r2SCAN on r2SCAN+rVV10 geometries run on bare NiSi(010), in the setting Pnma, whose b is the shortest axis, O atom (bonded to 2 H, and to Si of the surface) of intact adsorbed H2O, coverage 0.89 per nm² (remark: the thin slab distorts; the surface is metastable, as it has a lower form) finished: Bader charge of O (ground state) = -1.41 e, Bader charge of O (with the core hole, counting its charge) = -1.01 e, adsorbate's gain of Bader electrons with the core hole (which overstates the charge transfer) = 0.59
r2SCAN on r2SCAN+rVV10 geometries run on OH-terminated α-cristobalite SiO₂(101) bearing 4.9 single Si–OH groups per square nanometer, O atom (in C4H12NO3Si; bonded to C and O) of the adsorbed product of the step O-SiMe2(NMe2)* + O3 → O-SiMe2(NMeCH2-OOOH)* (earlier: SiMe2(NMe2)2 binds at O-H and loses NMe2 as HNMe2), areal coverage of 0.61 per square nanometer (remark: the product may have lower forms; less sure, as electrons probably drifted into a level that the hole pulls down) finished: Bader charge of O (with the core hole, counting its charge) = -0.34 e, adsorbate's gain of Bader electrons with the core hole (which overstates the charge transfer) = 0.11
r2SCAN on r2SCAN+rVV10 geometries run on clean TiN(100) surface, O atom (bonded to C, and to Ti of the surface; accepting an H bond from O) of intact adsorbed acetylacetone (enol), areal coverage of 0.86 per square nanometer finished: Bader charge of O (ground state) = -1.23 e, Bader charge of O (with the core hole, counting its charge) = -0.75 e, adsorbate's gain of Bader electrons with the core hole (which overstates the charge transfer) = 0.50
DFT-r2SCAN run on an extra O atom in amorphous Ta50Si20N30, in one cell, at the most stable site, with nearby atoms Ta 2.04, Ta 2.12, Ta 2.13, Ta 2.16 Å away (remark: a learned potential made the glass) finished: Bader charge of O = -1.32 e, rough partial volume of O = 7.0 Å³, largest displacement of a host atom (one of Ta) = 0.20 Å
r2SCAN on r2SCAN+rVV10 geometries run on bare C54-TiSi2(001), O atom (bonded to C; O-C 1.14 Å) of intact adsorbed W(CO)6, coverage 0.64 per nm² (remark: the thin slab distorts; the surface is metastable, as it has a lower form; at best metastable, as a reacted form is lower) finished: Bader charge of O (ground state) = -1.12 e
DFT-r2SCAN run on Ni₃Si [#221], oxygen at an interstitial site (Oᵢ), lowest-energy site, O coordinated by 1 Si and 3 Ni finished: Bader charge of O = -1.30 e, Bader volume of O = 8.0 Å³
r2SCAN on r2SCAN+rVV10 geometries run on clean Cu(111) surface, O atom (bonded to N) of intact adsorbed NO, areal coverage of 1.14 per square nanometer finished: Bader charge of O (ground state) = -0.42 e, Bader charge of O (with the core hole, counting its charge) = -0.46 e, adsorbate's gain of Bader electrons with the core hole (which overstates the charge transfer) = 1.08
DFT-r2SCAN run on stack of HfO₂ (monoclinic, (010) orientation) between TiN(001) electrodes with its oxygen content raised by 7.5 atoms/nm², O atom (bonded to 4 Hf at 2.13 to 2.37 Å; 2.0 Å from the defect's centre; 4.5 Å into the monoclinic HfO2(010) from the electrode's outer plane) at an O vacancy (4.4 Å into the monoclinic HfO2(010) from the electrode's outer plane) in a stack (remark: one small model of the interface) finished: Bader charge of O (ground state) = -1.42 e, gain of electrons on the atom with a core hole (in the bands within about 1 eV of the Fermi level) = 0.00
r2SCAN on r2SCAN+rVV10 geometries run on clean Pt(111) surface, O atom (in C8H10O2Ru; bonded to C; one of 2 alike) of the adsorbed product of the step Ru(dmbd)(CO)3 → Ru(dmbd)(CO)2* + CO* (dmbd = 2,3-dimethylbutadiene), areal coverage of 0.94 per square nanometer (remark: the program warned about the relaxation's electronic state; the product may have lower forms) finished: Bader charge of O (ground state) = -1.14 e, Bader charge of O (with the core hole, counting its charge) = -0.73 e, adsorbate's gain of Bader electrons with the core hole (which overstates the charge transfer) = 0.84, range of the initial-state O 1s shifts over the like atoms (highest less lowest) = 0.20 eV
DFT-r2SCAN run on monoclinic ZrO₂ [#14], pair made of germanium substituting for zirconium and nitrogen substituting for oxygen (Ge_{Zr}–N_{O}), q = -1, 4-fold coordinated O site, host O–Zr bond lengths 2.15–2.27 Å finished: Bader charge of O (one atom 2.2 Å from the defect's centre) = -1.32 e, Bader charge of O (mean over 2 atoms 2.4 Å from the defect's centre) = -1.32 e, Bader charge of O (one atom 2.6 Å from the defect's centre) = -1.31 e, Bader charge of Zr (one atom 2.8 Å from the defect's centre) = 2.63 e, Bader charge of O (one atom 2.8 Å from the defect's centre) = -1.29 e, Bader charge of Zr (one atom 2.9 Å from the defect's centre) = 2.63 e
DFT-r2SCAN run on wurtzite ZnO [#186], pair made of fluorine substituting for oxygen and a zinc monovacancy (F_{O}–V_{Zn}), charge -1, atom: O with 3 Zn at 1.88 to 1.89 Å, 2.1 Å from the defect finished: Bader charge of O (ground state) = -1.24 e, change in the Bader charge of O (from the perfect crystal) = 0.03 e
r2SCAN on r2SCAN+rVV10 geometries run on hydroxylated α-Al2O3(0001), with 15.3 bridging OH per nm², surface O atom (bonded to H, and to P of the adsorbate; donating an H bond to O; 2.2 Å above the adsorbate-free surface's top heavy atom) beside reacted PF5 (split into F4HOP (with OH from the slab, with no bond to the surface) and F (on Al)), coverage 0.73 per nm² (remark: other products may be lower) finished: Bader charge of O (ground state) = -1.44 e, Bader charge of O (with the core hole, counting its charge) = -0.84 e